Simulation summary

Sr3Au9Sn2 (space group Immm, orthorhombic); DFT-r2SCAN; mean Bader charge on strontium atoms: 1.47 e; mean Bader charge on gold atoms: -0.60 e; mean Bader charge on tin atoms: 0.49 e
CaFeTa2N4 (space group Cmcm, orthorhombic); DFT-r2SCAN; mean Bader charge on calcium atoms: 1.47 e; mean Bader charge on iron atoms: 0.77 e; mean Bader charge on tantalum atoms: 2.28 e; mean Bader charge on nitrogen atoms: -1.70 e
Sr3Rh2Ga9 (space group Immm, orthorhombic); DFT-r2SCAN; mean Bader charge on strontium atoms: 1.34 e; mean Bader charge on rhodium atoms: -0.95 e; mean Bader charge on gallium atoms: -0.24 e
Sr2Pt4Al3Ge (space group P-4m2, tetragonal); DFT-r2SCAN; mean Bader charge on strontium atoms: 1.42 e; mean Bader charge on platinum atoms: -2.15 e; mean Bader charge on aluminum atoms: 1.85 e; mean Bader charge on germanium atoms: 0.21 e
Cs2B12Cl12 (space group R-3); DFT-r2SCAN; mean Bader charge on cesium atoms: 0.91 e; mean Bader charge on boron atoms: 0.57 e; mean Bader charge on chlorine atoms: -0.72 e
Ba2Ag5In5 (space group Pmmm, orthorhombic); DFT-r2SCAN; mean Bader charge on barium atoms: 1.22 e; mean Bader charge on silver atoms: -0.45 e; mean Bader charge on indium atoms: -0.03 e
Tl2AgCuSe4 (space group I-4, tetragonal); r²SCAN+rVV10; mean Bader charge on thallium atoms: 0.72 e; mean Bader charge on silver atoms: 0.30 e; mean Bader charge on copper atoms: 0.45 e; mean Bader charge on selenium atoms: -0.55 e
FrPuO4 (space group P4/mmm, tetragonal); r²SCAN+U; mean Bader charge on francium atoms: 0.93 e; mean Bader charge on plutonium atoms: 2.81 e; mean Bader charge on oxygen atoms: -0.93 e
Rb2Li2TiS4 (space group P4_2/mcm, tetragonal); r²SCAN+rVV10; mean Bader charge on rubidium atoms: 0.83 e; mean Bader charge on lithium atoms: 0.88 e; mean Bader charge on titanium atoms: 1.75 e; mean Bader charge on sulfur atoms: -1.29 e
ScBr2Cl (space group C2/m, monoclinic); r²SCAN+rVV10; mean Bader charge on scandium atoms: 1.95 e; mean Bader charge on bromine atoms: -0.63 e; mean Bader charge on chlorine atoms: -0.68 e
BiMg2MnO6 (space group Cmcm, orthorhombic); r²SCAN+U; mean Bader charge on bismuth atoms: 1.90 e; mean Bader charge on magnesium atoms: 1.76 e; mean Bader charge on manganese atoms: 2.00 e; mean Bader charge on oxygen atoms: -1.24 e
La2Cu4ZnSi3 (space group P-4m2, tetragonal); DFT-r2SCAN; mean Bader charge on lanthanum atoms: 1.52 e; mean Bader charge on copper atoms: -0.41 e; mean Bader charge on zinc atoms: 0.00 e; mean Bader charge on silicon atoms: -0.46 e